First-principles data

crystal & theory & remark & result \\
\hline
reaction Mo(N(CH3)2)2* → Mo(CH3NCH2)(N(CH3)2)* + H* on Mo(111) & harmonic transition-state theory on rev-vdW-DF2 & this method missed its lab check on barriers & lg(k$_{fwd}$/s⁻¹) at 200 °C 9.4; lg(k$_{fwd}$/s⁻¹) at 300 °C 10.0; lg(k$_{fwd}$/s⁻¹) at 400 °C 10.5; lg(k$_{rev}$/s⁻¹) at 300 °C, site-normalised, unit coverages 7.0 \\
C$_2$H$_4$* ⟶ CH$_2$CH* + H* at the Si-terminated (011) facet of PtSi (lattice constants b < a < c) & harmonic transition-state theory on rev-vdW-DF2 & this method missed its lab check on barriers & lg(k$_{fwd}$/s⁻¹) at 200 °C -3.2; lg(k$_{fwd}$/s⁻¹) at 300 °C -0.3; lg(k$_{fwd}$/s⁻¹) at 400 °C 1.7; lg(k$_{rev}$/s⁻¹) at 300 °C, site-normalised, unit coverages 1.2; log10 of the reactive sticking probability at 300 °C -2.2 \\